Calculated properties

Compound; Space group; Case; Method; Remark; Result
Al4PAsSb2; Cm; (010) surface, 8.3 Å film; DFT-PBEsol; -; specific surface energy 0.68 J/m^2
GaPd2Mg; Fm-3m; (110) surface, film thickness 6.5 Å; DFT-r2SCAN; doubtful; workfunction 4.38 eV
PdSe6I2; P-1; two-dimensional (2D) nanosheet, thickness of 2 layers; r²SCAN+D3(BJ); -; cleavage energy 0.37 J/m^2
NbSi; P213; (001) surface, 7.5 Å film; optB88-vdW; -; workfunction 3.90 eV
Ga2In3Te5; C2/m; neutral In on the Te site (In_{Te}) (site 1 of 3), 30-atom supercell; DFT (LDA); -; electronic DOS in a window of about ±0.4 eV centered on the Fermi energy 0.367 states/eV per atom
SrAu2Ga2Sn; P-3m1; (11-20) surface, 6.8 Å film; PET-OMat-S (machine-learned potential); -; specific surface energy 0.52 J/m^2
SnIn6Ca; P4/mmm; In-site Mg (Mg_{In}) (site 1 of 2), sublattice concentration 1/24; DFT-r2SCAN; doubtful; electronic DOS in a window of about ±0.4 eV centered on the Fermi energy 0.410 states/eV per atom
ZnCd5S4Te2; P3m1; neutral vacancy on the S sublattice (V_{S}) (site 3 of 4), 36-atom supercell; HSEsol; -; "calculated largest E_g near the Fermi energy 0.674 eV; calculated HOMO-LUMO energy gap ΔE_HL 0.674 eV"
MgCd3S4; Cm; -; DFT-r2SCAN; -; calculated E_g 1.94 eV
Ga5PAs3Sb; R3m; Bi substituting for As (site 1 of 3), 1 in 12; DFT-PBEsol; -; ΔE_sub 1.09 eV
Ag3PdLa4; Pmm2; neutral vacancy on the Ag sublattice (V_{Ag}) (site 1 of 3), 32-atom supercell; DFT-r2SCAN; -; electronic DOS in a window of about ±0.4 eV centered on the Fermi energy 0.969 states/eV per atom
Mg2WRh3; P4/mmm; -; DFT-PBEsol; -; electronic DOS in a window of about ±0.4 eV centered on the Fermi energy 0.616 states/eV per atom
W2Pt4Ni3; C2/m; -; PBEsol+DMFT; -; "largest long-lived d-shell local moment in the paramagnetic state 0.092 μ_B; largest instantaneous d-shell magnetic moment 1.039 μ_B; QP mass enhancement 1.189"
PdYAs2; C2/m; -; DFT-r2SCAN; -; "unit cell dimension a 5.754 angstrom; lattice parameter b 5.759 angstrom; c-axis lattice parameter 9.946 angstrom"
Sn3Au2; R-3c; -; r²SCAN+D3(BJ)-ATM; -; electronic DOS in a window of about ±0.4 eV centered on the Fermi energy 0.407 states/eV per atom
InGaAlAs3; P3m1; (11-20) surface, 4.1 Å film; PBEsol+D3(BJ); doubtful: it includes the strain energy of another functional's geometry; specific surface energy 0.80 J/m^2